DFT results

At the PBEsol level, Ru substituting for Co in Sc4CoAl3 [P4/mmm] (1 in 4) shows a mean density of states in a window of roughly ±0.4 eV centred on EF of 0.505 states/eV per atom, a spin polarization around the Fermi energy of 4.94 %, a total spin magnetic moment of the cell of 1.567 Bohr magnetons and a maximum atom-resolved spin moment of 0.706 Bohr magnetons.
At the EAM (force field) level, Ta6Ag3Au [Amm2] (remark: doubtful: it relaxed to a cell whose proportions differ from the given one's by over 8%) shows a mean atomic volume of 18.2 Å³ per atom.